First-principles data

Q: What does vdW-DF2 give for Bi substituting for S (4-fold site) in AgAlS2 (space group P3m1) (12.5% Bi) (remark: doubtful)?
A: The cell spin magnetic moment is 0.355 μB and the maximum local spin moment is 0.092 μB.

Q: What does TM give for substitutional O on the F site (O_{F}) in rhombohedral ReZnF6 (space group #148) (O doping level: 16.7%)?
A: The cell spin magnetic moment is 2 μB and the maximum local spin moment is 1.582 μB.

Task: estimate the AM05 result for Cd substituting for In (site 4 of 4) in In2BAs3 (space group P3m1) (1 in 16) (remark: doubtful).
Answer: cell spin magnetic moment 0.000 μB and maximum local spin moment 0.000 μB

Q: What does PBEsol+SOC give for neutral antisite B on the N sublattice (B_{N}) in cubic Sr4NaB3N6 (space group #229) (28 atoms per supercell)?
A: The cell spin magnetic moment is 2 μB, the maximum local spin moment is 0.463 μB and the maximum absolute m_orb over all atomic sites is 0.001 μB.

Q: What does MS0 give for substitutional Zn on the In site (Zn_{In}) in wolframite-type NbInO4 (1/4 substitution)?
A: The cell spin magnetic moment is 1 μB and the maximum local spin moment is 0.138 μB.

Task: estimate the BEEF-vdW result for N substituting for S in MoSTe (space group Pnma) (1 in 8) (remark: doubtful).
Answer: cell spin magnetic moment 0.336 μB and maximum local spin moment 0.064 μB

Task: estimate the LDA result for a neutral vacancy on the Ge sublattice (V_{Ge}) (site 1 of 3) in γ-PbGe4O9 (28 atoms per supercell).
Answer: cell spin magnetic moment 0.000 μB and maximum local spin moment 0.000 μB

Q: What does MS-B86bl give for a neutral vacancy on the Ge sublattice (V_{Ge}) (site 1 of 2) in monoclinic Al2Ge2O7 (space group #11) (44 atoms per supercell)?
A: The cell spin magnetic moment is 2 μB and the maximum local spin moment is 0.687 μB.

Task: estimate the PBEsol result for substitutional Br on the Se site (Br_{Se}) (next to 2 Ag, 3 Ca and 1 Y) in monoclinic AgYCa2Se4 (space group #10) (1/16 substitution) (remark: doubtful).
Answer: cell spin magnetic moment 0.396 μB and maximum local spin moment 0.037 μB

Task: estimate the LDA result for As substituting for S in Be2STe (space group I-42d) (1 in 8) (remark: doubtful).
Answer: cell spin magnetic moment 0.000 μB and maximum local spin moment 0.000 μB

Task: estimate the r2SCAN+D3(BJ) result for substitutional Zn on the Al site (Zn_{Al}) in cubic AlN (space group #216) (1/27 substitution).
Answer: cell spin magnetic moment 1 μB and maximum local spin moment 0.130 μB

Task: estimate the HSE06 result for a neutral vacancy on the P sublattice (V_{P}) (site 4 of 6) in triclinic Ga4InBP6 (space group #1) (24 atoms per supercell) (remark: doubtful).
Answer: cell spin magnetic moment 0.250 μB and maximum local spin moment 0.036 μB

Q: What does optPBE-vdW give for substitutional Pb on the Li site (Pb_{Li}) in monoclinic RuLi2Na2O4 (space group #12) (1/6 substitution) (remark: not the ground state; doubtful: the moment doesn't fit the electron count, so bands are partly filled on this k-mesh)?
A: The cell spin magnetic moment is 3.548 μB and the maximum local spin moment is 1.084 μB.

Q: What does r2SCAN+D3(BJ)-ATM give for substitutional Zr on the Ag site (Zr_{Ag}) in tetragonal InAgS2 (1/10 substitution) (remark: doubtful: the moment doesn't fit the electron count, so bands are partly filled on this k-mesh)?
A: The cell spin magnetic moment is 2.037 μB and the maximum local spin moment is 0.764 μB.

Q: What does PBEsol give for substitutional Bi on the W site (Bi_{W}) in cubic PbWO4 (space group #198) (1/4 substitution)?
A: The cell spin magnetic moment is 0.995 μB and the maximum local spin moment is 0.186 μB.

Q: What does r2SCAN give for substitutional Ga on the Te site (Ga_{Te}) in β-TeO3 (1/8 substitution)?
A: The cell spin magnetic moment is 3 μB and the maximum local spin moment is 0.401 μB.